rev-vdW-DF2//r2SCAN+rVV10 run on H-saturated Si(001)-(2×1) surface, neutral Al atom on Si's site, 2.36 nm² cell (remark: r2SCAN+rVV10 missed its lab check; a state is metallic, and so sensitive to the k-mesh) finished: E_seg from layer 9 to layer 6, negative if favourable = -0.01 eV, segregation energy from the ninth atomic layer to the top atomic layer, with that site's H gone to the gas as ½ H2 (negative if favourable) = -0.22 eV